Simulation summary

LaPd2Sn [Pnma] by DFT-r2SCAN -> electrons per atom (filled shells, La 5d) 2.0, band centre from the Fermi level (filled shells, La 5d) -2.53 eV, electrons per atom (filled shells, La 4f) 0.2, band centre from the Fermi level (filled shells, La 4f) -2.15 eV, electrons per atom (filled shells, Pd 4d) 9.3, band centre from the Fermi level (filled shells, Pd 4d) -3.23 eV
Ca3In4Al2 [C2/m] by DFT-r2SCAN -> mean Bader basin volume (Ca) 15.3 Å³, mean Bader basin volume (In) 35.2 Å³, mean Bader basin volume (Al) 23.0 Å³
In16Sn12Bi [Cm] by DFT-r2SCAN -> states at Fermi level with spin-orbit coupling 0.42 per eV per atom
monoclinic Y4CTe2 [C2/m, monoclinic] by r²SCAN+rVV10 -> elastic constant (C46) 4.0 GPa
cubic Y3AlN [Pm-3m, cubic] by DFT-r2SCAN -> states at the Fermi level per eV per atom of its element (Y 4d) 0.63, states at the Fermi level per eV per atom of its element (Al 3p) 0.012, states at the Fermi level per eV per atom of its element (N 2p) 0.026
La2Ni4SbAs3 [P-4m2] by DFT-r2SCAN -> shear modulus 50.2 GPa, Young's modulus 132 GPa, Poisson ratio 0.31, density 8.00 g/cm³, hydrostatic bulk modulus 118 GPa, universal anisotropy index 0.09
cubic Fe2ZrAl [Fm-3m, cubic] by DFT-r2SCAN -> volume 14.8 Å³/atom
Y3Bi2As [P-3m1] by r²SCAN+rVV10 -> states at the Fermi level per eV per atom of its element (Y 4d) 0.16, states at the Fermi level per eV per atom of its element (Bi 6s) 0.001, states at the Fermi level per eV per atom of its element (Bi 6p) 0.12, states at the Fermi level per eV per atom of its element (As 4s) 0.001, states at the Fermi level per eV per atom of its element (As 4p) 0.051
monazite-type YPO4 by DFT-r2SCAN -> mean electron mass 1.80 m_e
tetragonal V5Cr4Fe [P4/mmm, tetragonal] by DFT-r2SCAN -> colour CIELAB (L*) 78, colour CIELAB (a*) -2, colour CIELAB (b*) -4, colour CIELAB (C*) 4
monoclinic Y2PtSn2 [C2/m, monoclinic] by DFT-r2SCAN -> elastic constant (C11) 164 GPa, elastic constant (C12) 58.6 GPa, elastic constant (C13) 48.3 GPa, elastic constant (C22) 142 GPa, elastic constant (C23) 79.7 GPa, elastic constant (C33) 132 GPa
trigonal Ra3CoNb2O9 [P-3m1, trigonal] by r²SCAN+U shifted to the HSE06 gap -> onset of direct absorption at 1 per μm 4.01 eV, calculated onset above band gap 0.36 eV, onset of direct absorption at 10 per μm 4.43 eV, direct absorption at 589 nm 0.00 per μm, efficiency of an ideal solar cell 0.5 μm thick by direct absorption 0.0 %